Calculated properties

ωB97M-V/C-PCM//B3LYP-D4 predicts that aqueous-phase Si–N bond breaking by H₃PO₄ in silicon nitride modeled by the Si(NH₂)₃-NH₂ cluster (3 additional explicit H₂O, etchant at 1 mol L⁻¹, associative reaction path) (remark: this method missed its lab check; the change with temperature is unreliable; ωB97M-V's Si-N barriers are far below those from measured etch rates) has a decadic logarithm of the Eyring–Polanyi rate per bond in s⁻¹ at 80 °C with etchant at 1 mol dm⁻³ of 5.0 and a decadic logarithm of the Eyring–Polanyi rate per bond in s⁻¹ at 160 °C with etchant at 1 mol dm⁻³ of 6.5.
ωB97M-V/C-PCM//B3LYP-D4 gives the cleavage of the Ge–Si bond by aqueous OH⁻ in the GeH(GeH₃)(SiH₃)-SiH₃ cluster model of SiGe (3 extra explicit H2O, [etchant] = 1 M, direct route, no adduct) (remark: this method missed its lab check; the change with temperature is unreliable; ωB97M-V's barriers for Ge and SiGe are far above those from measured etch rates) a decadic logarithm of the Eyring–Polanyi rate per bond in s⁻¹ at 80 °C with etchant at 1 mol dm⁻³ of -6.8.
r2SCAN-D4/SMD//B3LYP-D4 gives the reaction in water of the HF₂⁻ anion with the silicon nitride model compound Si(NHSiH₃)₃-NH₂ to break the Si–N bond (3 additional explicit H₂O, etchant at 1 mol L⁻¹, associative reaction path) (remark: this method missed its lab check; the change with temperature is unreliable; ωB97M-V's Si-N barriers are far below those from measured etch rates) a decadic logarithm of the Eyring–Polanyi rate per bond in s⁻¹ at 80 °C with etchant at 1 mol dm⁻³ of 7.1.
ωB97M-V/C-PCM//B3LYP-D4 gives the aqueous oxidation of the Si-Si bond of Si(SiH3)2(OH)-SiH3 (a cluster model of silicon) by H2O2 (3 further explicit waters, etchant at 1 mol/L, multistep oxidation) (remark: this method missed its lab check; the change with temperature is unreliable) a decadic logarithm of the Eyring–Polanyi rate per bond in s⁻¹ at 80 °C with etchant at 1 mol dm⁻³ of -5.2.
LC-ωPBE-D3(BJ)/SMD//B3LYP-D4 predicts that the aqueous cleavage of the Si-Ge bond of Si(OSiH3)(GeH3)2-GeH3 (a cluster model of SiGe under its native oxide) by F⁻ (3 additional explicit H₂O, etchant at 1 mol L⁻¹, associative reaction path) (remark: this method missed its lab check; the change with temperature is unreliable; ωB97M-V's barriers for Ge and SiGe are far above those from measured etch rates) has a decadic logarithm of the Eyring–Polanyi rate per bond in s⁻¹ at 80 °C with etchant at 1 mol dm⁻³ of -0.7.
r2SCAN-D4/SMD//B3LYP-D4 predicts that the aqueous cleavage of the Si-O bond of Si(CH2SiH3)(OH)2-OSiH3 (a cluster model of a low-k film or a silane's monolayer) by HF with H3O⁺ (3 additional explicit water molecules, 1 M preassociated etchant, associative pathway) (remark: this method missed its lab check; the change with temperature is unreliable) has a log10 of the reaction rate per bond in 1/s from the Eyring equation at 80 °C with the preassociated etchant complex at 1 M of 0.9.
LC-ωPBE-D3(BJ)/SMD//B3LYP-D4 predicts that the aqueous cleavage of the Ge-Si bond of Ge(SiH3)(OH)2-SiH3 (a cluster model of SiGe) by F⁻ (no further explicit waters, etchant at 1 mol/L, associative path) (remark: this method missed its lab check; the change with temperature is unreliable; with so few waters the separated reactants lie too high, so the etchant seems too reactive; ωB97M-V's barriers for Ge and SiGe are far above those from measured etch rates) has a decadic logarithm of the Eyring–Polanyi rate per bond in s⁻¹ at 80 °C with etchant at 1 mol dm⁻³ of 0.1.
r2SCAN-D4/SMD//B3LYP-D4 predicts that the aqueous cleavage of the Ga-O bond of Ga(OH)2(H2O)-OSi(OH)3 (a cluster model of a silicate of Ga) by water (3 further explicit waters, in pure water, hydrolysis) (remark: this method missed its lab check; the change with temperature is unreliable; rough, as its top isn't a saddle; the metal has fewer neighbors than in many solids, so may react far more easily than its film; the metal may hold too few waters; ωB97M-V's barriers on metals are below measured ones; forms with a further bridge, which can be much lower, were left out) has a log10 k (Eyring, per bond, k in s⁻¹, 80 °C, pure water) of 8.1 and a log10 k (Eyring, per bond, k in s⁻¹, 160 °C, pure water) of 9.0.
LC-ωPBE-D3(BJ)/SMD//B3LYP-D4 predicts that the aqueous oxidation of the Si-Si bond of SiH2-SiH2 in the ring SiH2(SiH2)3 (a cluster model of amorphous silicon) by peracetic acid (1 M etchant, +3 explicit H2O, multi-step oxidation) (remark: this method missed its lab check; the change with temperature is unreliable) has a decadic logarithm of the Eyring–Polanyi rate per bond in s⁻¹ at 80 °C with etchant at 1 mol dm⁻³ of -5.0.
PBE0-D3(BJ)/SMD//B3LYP-D4 gives the aqueous cleavage of the Si-N bond of Si(NH2)2F-NHSiH3 (a cluster model of silicon nitride) by water (helped by H3PO4) (3 further explicit waters, etchant at 1 mol/L, associative path) (remark: this method missed its lab check; the change with temperature is unreliable; probably overstates the barrier, as another protonated group would leave first; ωB97M-V's Si-N barriers are far below those from measured etch rates) a decadic logarithm of the Eyring–Polanyi rate per bond in s⁻¹ at 80 °C with etchant at 1 mol dm⁻³ of -1.2 and a decadic logarithm of the Eyring–Polanyi rate per bond in s⁻¹ at 160 °C with etchant at 1 mol dm⁻³ of 1.4.
ωB97M-V/C-PCM//B3LYP-D4 predicts that the aqueous oxidation of the Si-H bond of Si(OSiH3)(SiH3)2-H (a cluster model of silicon's native oxide) by HO2⁻ (1 M etchant, +3 explicit H2O, multi-step oxidation) (remark: this method missed its lab check; the change with temperature is unreliable; probably too high, as this functional overestimates saddles with a long O-O bond) has a decadic logarithm of the Eyring–Polanyi rate per bond in s⁻¹ at 80 °C with etchant at 1 mol dm⁻³ of 3.9.
PBE0-D3(BJ)/SMD//B3LYP-D4 predicts that the aqueous oxidation of the Ge-Si bond of GeH2-Si on an edge of a ten-atom cage cut from silicon and capped with H, as on a (100) face, with Si elsewhere (a cluster model of SiGe) by HO2⁻ (1 M etchant, +3 explicit H2O, multi-step oxidation) (remark: this method missed its lab check; the change with temperature is unreliable; ωB97M-V's barriers for Ge and SiGe are far above those from measured etch rates) has a decadic logarithm of the Eyring–Polanyi rate per bond in s⁻¹ at 80 °C with etchant at 1 mol dm⁻³ of 3.8.